DFT results

HSE06 on r2SCAN+rVV10 geometries gives a free-standing (110) film of 2 cation layers cut from tetragonal (P42/nmc) ZrO2 (indexed on a 3.6 × 3.6 × 5.2 Å cell, with 2 H2O taken up on each face per 26 Å² cell) (remark: not checked against measurements; sensitive to the arrangement of H; the k-mesh can miss a band edge) a bulk-referenced electron affinity (average of the two surfaces) of 1.04 eV.
r2SCAN+rVV10 gives an m-HfO<sub>2</sub> (110) slab in vacuum (P21/c, 8 cation layers) (with 5 H2O taken up on each face per 38 Å² cell) (remark: not checked against measurements; some molecules are loosely bound and turn easily; sensitive to the arrangement of H; the k-mesh can miss a band edge) a bulk-referenced electron affinity (average of the two surfaces) of 2.14 eV.